DFT results

Compound  Space group  Case  Functional  Remark  Result
NV₂  P3̄1m  Si impurity, rich limits from the elemental reference phases or the onset of spontaneous vacancy formation, neglecting secondary compound phases  r2SCAN meta-GGA  this method missed its lab check  equilibrium activation energy of diffusion by V vacancies, from its most stable site (V-rich) 5.32 eV; equilibrium activation energy of diffusion by V vacancies, from its most stable site (N-rich) 3.21 eV
HfO₄Zr  Pc  platinum-on-hafnium substitution, polar orthorhombic phase, Hf and Zr in alternate (001) planes, charge -1, spin 1/2, about C1 symmetry, nucleus: O with 1 Pt at 2.07 Å, 2 Zr at 2.18 to 2.27 Å and 1 Hf at 2.26 Å, 2.07 Å from the atom with the most spin  r2SCAN on HSE06 geometries  -  quadrupole coupling eQVzz/h of ¹⁷O -4.44 MHz; net spin on the atom (in its Voronoi cell) 0.011 electrons
3R-like WSi₂N₄ homobilayer with the stacking sequence AbBcBbA BcCaCcB  -  under 2 GPa of vertical compressive stress, atomic planes lettered upward, capitals mark anions  r2SCAN+rVV10  not checked against measurements  interlayer spacing between the facing atomic planes 2.841 Å; electrostatic potential step (vacuum above minus below) 192.4 mV; interlayer shear mode of rigid layers 19.3 cm-1; interlayer breathing mode of rigid layers 37.0 cm-1; mean electrostatic potential at the upper layer's atoms minus the lower's 187.4 mV; electron transfer from the lower layer to the upper -4.15 ×10¹² cm⁻²
GaN  -  native nitrogen interstitial next to an iron-on-gallium substitution, charge +1, spin 5/2, about C1 symmetry, nucleus: Fe with 5 N at 1.90 to 2.03 Å, part of the defect and with the most spin  r2SCAN on HSE06 geometries  transition-metal guests' couplings missed their lab check; a state with opposed spins is lower; not HSE06's ground state; the orbital term is left out, and may be large  isotropic ⁵⁷Fe hyperfine coupling a -7.83 MHz; axial ⁵⁷Fe hyperfine coupling b (A∥ = a + 2b) 2.39 MHz